ordered PdGa0.25Al0.75 (R3) / r²SCAN / compression modulus 163 GPa
SbBr11 (P-1) / r²SCAN+rVV10 / average QTAIM charge of Sb 1.82 e / average QTAIM charge of Br -0.17 e
VNi12Sn3 (P4/mmm) / r²SCAN / compression modulus 197 GPa
SrSc5Al3 (P63/mcm) / r²SCAN / magnetic Curie temperature 70 K / mean-field ordering temperature 120 K / Weiss temperature 120 K / width of the magnon spectrum 177 meV